Simulation summary

Calculations on wet-chemical oxidation of the Si-H bond in SiH(OH)2-H with aqueous PAA (peracetic acid) (explicit solvation by 3 extra waters, 1 molar etchant, oxidation in more than one elementary step) with LC-ωPBE-D3(BJ)/SMD//B3LYP-D4 (remark: this method missed its lab check; in ωB97M-V/SMD it lies below a neighboring minimum, so is no barrier from that side) yield a Gibbs energy of the second transition state relative to the separated reactants (2 H transfers, 25 °C) of 60.7 kJ/mol. With r2SCAN, we obtain for titanium disilicide (TiSi2) (space group Cmcm, No. 63) (C49-type, a < c < b, sheared along [100] on (010), with the other five stress components relaxed) (remark: past the first instability in r2SCAN) a strain normal to the plane (at 21% shear strain) of 4.6 %, a strain normal to the plane (at 22.8% shear strain) of 5.2 % and a strain normal to the plane (at 24.5% shear strain) of 5.3 %. With LAK on r2SCAN geometries, we obtain for a Zn atom (bonded to 4 O; 3.63 Å from the defect) at an O vacancy holding one H (charge -1; as H on metal; the missing O was bonded to 1 In and 2 Ga; nearest metals Ga at 1.7 Å, Ga at 1.8 Å, In at 2.4 Å, Zn at 2.8 Å and Zn at 3.2 Å) in glassy InGaZnO4 (remark: such values missed their lab check; a learned potential made the glass; metals trap two of the electrons, and in HSE06 such forms are almost never as stable as charge +1) a quadrupole coupling C_Q of ⁶⁷Zn of 24.5 MHz. Calculations on SiH3N(CH3)2/iPr-dad-covered CoSi2(111) (Si-terminated, 0.7 iPr-dad/nm²) (1.49 nm² cell, iPr-dad: 1,4-diisopropyl-1,4-diazabutadiene) with RPBE//rev-vdW-DF2 (remark: the same calculation in rev-vdW-DF2 missed its lab check on clean surfaces; it may split as it lands; the clean surface's cell may differ in width) yield a change in adsorption energy from the clean surface (positive if weaker) of 0.20 eV. With transition-state theory on RPBE//r2SCAN+rVV10, we obtain for the etch step (*Ge)2(*GeH)Si(OH) + H2O(g) → (*Ge)(*GeH)Si(OH)2 + *GeH (H2O breaking the Si-Ge back bond) on Si0.5Ge0.5(100), with OH on each dimer's Si and H on its Ge, on alternate sides of the row (at the Si that starts bonded to O at 1.66, Ge at 2.38, Ge at 2.39 and Ge at 2.46 Å, whose 2.39 Å bond breaks, 1.22 nm² cell) (remark: r2SCAN+rVV10 missed its lab check on barriers; one random arrangement of the alloy) a log10 of the rate of crossing the barrier in s⁻¹ (from the gas at 1 Torr, per free site, 25 °C) of -21.6, a log10 of the rate of crossing the barrier in s⁻¹ (from the gas at 1 Torr, per free site, 250 °C) of -11.7, a log10 of the rate of crossing the barrier in s⁻¹ (from the gas at 1 Torr, per free site, 600 °C) of -6.4 and a log10 of the rate constant of crossing the barrier in s⁻¹ (from the adsorbed state, 25 °C) of -13.6. With r2SCAN+rVV10, we obtain for the band of the O-H stretch of hydrogen-bonded OH bonded to two Al (the lower in wavenumber of 2 such; one mode per cell) at the reacting site after the step O-H* + (O)2MoF4* → (O)3MoF3* + HF (earlier: MoF6 binds at O-H and loses F as HF, then the grafted group loses F as HF to another O-H) on hydroxylated α-Al2O3(0001) slab bearing 15.3 bridging OH per square nanometer of surface (cell area 1.4 nm²) (remark: such values missed their lab check in r2SCAN+rVV10; the product may have lower forms) a harmonic wavenumber of 3564 cm-1 and a harmonic wavenumber with D in place of H of 2596 cm-1. With HISS + one-dimensional multiphonon theory with HSE06 coupling, we obtain for Sb replacing La (SbLa) in hexagonal lanthanum sesquioxide (N↑ − N↓ equivalent to 0 μB at q = +2 and 1 μB at q = +1, higher-lying local minimum at q = +1) (remark: one charge is never the lowest (negative U); one vibration describes it poorly; the host also self-traps holes; depends on where the coupling is taken; such values missed their lab check badly, and real capture can be far faster) a direct multiphonon capture cross-section at 300 K (hole capture at charge +1) of 1.7e-22 cm². Calculations on the complex formed by vanadium replacing Si and Ga replacing Si in 4H-carborundum (first defect on the hexagonal (h) and second on the cubic (k) Si site, net magnetic moment 0 μB when the charge is 0 and 1 μB when it is -1) with HISS (remark: such barriers missed their lab check, and real ones can be far lower) yield a classical capture barrier from the configuration-coordinate curves (electron capture at charge 0) of 1.98 eV, a Marcus capture barrier (electron capture at charge 0) of 1.99 eV, a classical capture barrier from the configuration-coordinate curves (hole capture at charge -1) of 0.89 eV and a Marcus capture barrier (hole capture at charge -1) of 0.77 eV. With HSE06, we obtain for silicon substituting for hafnium near the interface of amorphous HfO2 on amorphous In3GaZn2O8 (6-coordinated site (all O) in amorphous In3GaZn2O8, 0.2 Å away from interface 1) (remark: one site in one model; the glass itself may hold the carrier; includes a wider rearrangement of the stack; involves a charge at which the stack's own anions bond to each other; not converged with the cell's size; this method missed its lab check) a transition level above valence band of amorphous In3GaZn2O8 (+2/0) of 0.97 eV, a transition level below conduction band of amorphous In3GaZn2O8 (+2/0) of 1.29 eV, a transition level above valence band of amorphous HfO2 (+2/0) of 1.38 eV and a transition level below conduction band of amorphous HfO2 (+2/0) of 4.17 eV. With PBEsol, we obtain for randomly placed Pt atoms on Mo sites in Mo (space group Im-3m) (12.0 per 100 lattice sites) a shortest distance from Pt to the nearest Pt of 2.69 Å, a shortest distance from Pt to the nearest Mo of 2.56 Å and a shortest distance from Mo to the nearest Mo of 2.50 Å. Calculations on the ligand transfer O* + NbCl5 → O-NbCl4* + Cl*, which hands Cl to a top Ga atom (originally bonded to 3 O) on β-Ga2O3 (010), clean surface (1.37 nm² surface cell) with HSE06-D3(BJ)//r2SCAN+rVV10 (remark: not checked against measurements; includes a rearrangement of the surface; the surface is metastable, as it has a lower form) yield a reaction energy (from the separated reactants to the product) of -4.71 eV. Calculations on AlH3I* → AlH3* + I* on Al/Cu-terminated η2-CuAl(001) (axes b < c < a) with RPBE//rev-vdW-DF2 yield an activation barrier from the adsorbed reactant of 0.65 eV. Calculations on a W interstitial (W_i) in BiSbTe3 (space group P2/m, No. 10) (alloy with ordered site occupancies) with r2SCAN+rVV10 with HSE06 band edges (remark: a lower state may be missing; a further charge may be stable; a charge may not be stable; this method missed its lab check) yield a highest stable charge of 3 e. Calculations on a surface Ni atom (bonded to 5 Si, and to Ta of the adsorbate; level with the adsorbate-free surface's top heavy atom) beside reacted Ta(NMe2)5 (split into C8H24N4Ta (on Ni and Si) and C2H6N (on Ni and Si)) on bare NiSi(010), in the setting Pnma, whose b is the shortest axis (coverage 0.44 per nm²) with PBEsol ΔSCF on r2SCAN+rVV10 geometries (remark: its lab check passed, but had no case like this; the thin slab distorts; the surface is metastable, as it has a lower form; its calibration, in a metal, may not carry over; other products may be lower) yield a core-level Ni 2p3/2 binding energy (from the Fermi level, calibrated to one measured line) of 853.29 eV. With r2SCAN+rVV10 on rescaled rev-vdW-DF2 geometries, we obtain for a single silver solute atom on a substitutional site 0.3 Å below the (10-11) surface of ruthenium (remark: the same calculation in rev-vdW-DF2 missed its lab check on pure metals) a substitution energy (Ag taken from solid Ag, Ru returned to solid Ru) of 0.30 eV and a segregation energy (from the like site 4.4 Å deep, negative if this site is favored) of -1.54 eV. With LAK on r2SCAN geometries, we obtain for a Ga atom (bonded to 5 O; 2.39 Å from the defect) at interstitial H (charge +1; as a hydroxyl; nearest metals Ga at 2.4 Å, In at 2.5 Å, Zn at 2.6 Å, Zn at 2.7 Å and In at 3.2 Å) in a-InGaZnO (In:Ga:Zn = 2:1:3) (remark: such values missed their lab check; a learned potential made the glass; includes a lasting rearrangement of the glass) a quadrupole coupling C_Q of ⁷¹Ga of -9.8 MHz. With r2SCAN, we obtain for a Ge DB (Si3≡Ge•) near the relaxed-Si0.75Ge0.25(001)/SiO2 interface (0.5 Å into the Si0.75Ge0.25 from interface 2, total charge 0, reaction: Ge-H → bare Ge + H in a nearby bond) (remark: one path at one site in one model; more than one step, with one saddle converged; the same calculation in HSE06 missed its lab check) a forward barrier of 2.24 eV. Calculations on Pca2₁ HfO2 with an uncompensated oxygen-vacancy concentration of 3.12% of the O sublattice (lattice-matched to the (001) plane of the polar phase at -2% biaxial strain, in its own lowest-energy orientation, Hf32O62 supercell) with r2SCAN+rVV10 yield a volume per cation site of 33.01 Å³ and a mean in-plane stress (positive if tensile) of 0.2 GPa. With optB88-vdW//rev-vdW-DF2, we obtain for the reaction CH3OH* → CH3* + OH* on Ir(211) precovered with 1.6 hfac per nm² (1.82 nm² cell, hfac: hexafluoroacetylacetonate) (remark: the same calculation in rev-vdW-DF2 missed its lab check on clean surfaces' barriers) an activation barrier from the adsorbed reactant of 1.65 eV and a reverse activation barrier from the separately adsorbed products of 2.20 eV. Calculations on the defect complex of Ti_Al with off-centre O_Ni in nickel monoaluminide (NiAl) (space group Pm-3m, No. 221) (isostructural with CsCl, 108 atomic sites per supercell) with r2SCAN (remark: not checked against measurements; may include binding to the vacancy beside O; only an order of magnitude, with no vibrational entropy) yield a log10 of the equilibrium pairing constant (the pairs' concentration over the product of the lone atoms', all per host atom, in dilute solution at 100 °C) of 8.3 and a log10 of the equilibrium pairing constant (the pairs' concentration over the product of the lone atoms', all per host atom, in dilute solution at 400 °C) of 5.0. Calculations on Zr diffusing by the vacancy mechanism in titanium monosilicide (TiSi) (space group Pnma, No. 62) (on the Ti site, paired with a V_Ti, axes b < c < a) with r2SCAN yield a Bader charge of Zr (at the transition state) of 1.35 e, a magnetic moment of Zr (at the transition state) of 0 μB, a relaxation volume (at the transition state) of 12.9 Å³, a shortest Zr-Si distance (at the transition state) of 2.63 Å and a shortest Zr-Ti distance (at the transition state) of 3.22 Å. With LAK on r2SCAN geometries, we obtain for an O atom (bonded to 1 In and 3 Zn at 1.96 to 2.16 Å) in amorphous In-Zn mixed oxide with a molar In-to-Zn ratio of 1:5 (quenched, defect-free, sample ID 4) (remark: such values missed their lab check; a learned potential made the glass) a quadrupole coupling C_Q of ¹⁷O of -3.13 MHz. With LAK on r2SCAN geometries, we obtain for an O atom (bonded to 2 In and 2 Zn at 2.04 to 2.24 Å) in amorphous In-Zn mixed oxide with a molar In-to-Zn ratio of 2:1 (quenched, defect-free, sample ID 7) (remark: such values missed their lab check; a learned potential made the glass) a quadrupole coupling C_Q of ¹⁷O of 1.78 MHz. Calculations on RuO2 (space group P42/mnm) (rutile-type structure, in shear on (010) along [001], other stresses relaxed) with r2SCAN (remark: this method missed its lab check; run without spin, though a magnetic state lies lower at the highest stress; in r2SCAN an instability sets in before the peak) yield a ratio of the ideal strength to the shear modulus of 0.234. Calculations on Al(CH3)3* ⟶ Al(CH3)2* + CH3* on Al/Sc-terminated Al3Sc(111) with a Cp areal density of 3.0 per nm² (surface cell area 2.03 nm²) with rev-vdW-DF2 (remark: this method missed its lab check on clean surfaces' barriers; the surface itself rearranges; may include a further rebuilding of the surface; it binds differently on the clean surface; the clean surface's cell may differ in width) yield an energy of the transition state less that on the clean surface, both relative to the gas of 0.99 eV. Calculations on Br replacing Te (BrTe) in 2H-molybdenum(IV) telluride with r2SCAN+rVV10 yield a distance from the Br atom to its nearest neighbour, Mo (charge 0) of 2.61 Å and a displacement of the Br atom from the lattice site (charge 0) of 0.17 Å. Calculations on the reaction Si-H + H2S → Si-SH + H2 of one molecule with one Si-H bond in a-Si:H with C_H = 10 at.% (simulation cell: H12Si108) (scissile Si–H bond of 1.49 Å, picked for low TS energy, attacked Si bound to 1 H and 3 Si, leaving H bound to 1 Si) with rev-vdW-DF2 on r2SCAN+rVV10 geometries (remark: barely checked against measurements; a learned potential made the glass; other bonds change too; probably about 0.2 eV too low, to judge by coupled cluster on molecules) yield an activation barrier (from the molecule's lowest state beside the bond) of 1.52 eV. With HSE06 on r2SCAN geometries, we obtain for an In atom (bonded to 5 O; to 6 O without the defect; 2.02 Å from the defect) at an O vacancy holding one H (charge -1; as H on metal; the missing O was bonded to 1 In, 1 Ga and 1 Zn; nearest metals Zn at 1.5 Å, Ga at 1.8 Å, In at 2.0 Å, Ga at 2.7 Å and Zn at 3.5 Å) in amorphous In-Ga-Zn oxide (In:Ga:Zn = 2:1:1) (remark: such values missed their lab check, which had only other elements; a learned potential made the glass; the structure isn't a minimum in HSE06; it may ionize in a larger cell; metals trap two of the electrons, and in HSE06 such forms are almost never as stable as charge +1; the sign means little, as η is near 1) a quadrupole coupling C_Q of ¹¹⁵In of -225 MHz. Calculations on a parallel bilayer of GaSe-type AlSe in AbbA BccB stacking (stacking order: bottom → top, anions: uppercase) with HSE06-D3(BJ) on r2SCAN+rVV10 geometries (remark: not checked against measurements) yield an electrostatic potential step (vacuum above minus below) of 1.6 mV. Calculations on the etch step (*O)3Si(OH) + HF(g) + H2O(g) → (*O)2SiF(OH) + *OH + H2O(g) (HF breaking the Si-O back bond, with H2O as the proton's relay) on amorphous SiO2 with 4.1 OH per nm² (at a site where one Si atom starts bonded to O at 1.60, O at 1.63, O at 1.64, O at 1.64 Å, 1.45 nm² cell) with ωB97M-V//r2SCAN+rVV10 (remark: not checked against measurements; a better way to the gas may need less; one patch of a glass that a learned potential made; one site of one small amorphous model; the surface is metastable, as it has a lower form) yield a desorption energy of the gaseous product of 0.70 eV. With r2SCAN with half a core hole, we obtain for an O atom (neighbours Ga at 1.81 Å (which has 4 O), Ga at 1.81 Å (4 O), Zn at 2.07 Å (4 O); 3.29 Å from the defect) at an O vacancy (charge +2; the missing O was bonded to 2 Ga and 1 Zn; nearest metals Ga at 1.6 Å, Ga at 2.0 Å, Zn at 2.0 Å, Zn at 3.0 Å and Zn at 3.4 Å) in amorphous Ga-Zn mixed oxide with a molar Ga-to-Zn ratio of 1:1 (broadened by 1 eV, energy scale aligned to the experimental peak of ZnO) (remark: not checked against measurements; a learned potential made the glass; includes a lasting rearrangement of the glass) a peak cross-section of the O K-edge absorption (1st of 2 peaks) of 1.30 Mb and a peak cross-section of the O K-edge absorption (2nd of 2 peaks) of 0.51 Mb. With r2SCAN+rVV10, we obtain for MeOH adsorbed on Si(111), with one F on each top Si atom (coverage 0.87 per nm², intact) (remark: not checked against measurements; an idealized termination) an adsorption energy (negative if bound) of -0.39 eV.